Calculated properties

monoclinic FeTe2O5Cl (P2_1/c, No. 14) / r2SCAN+U+rVV10 / total magnetic moment per atom: 0.00 Bohr magnetons per atom
monoclinic intermetallic V2Ga2Al7 (C2/m, No. 12) / r²SCAN / total magnetic moment per atom: 0.00 Bohr magnetons per atom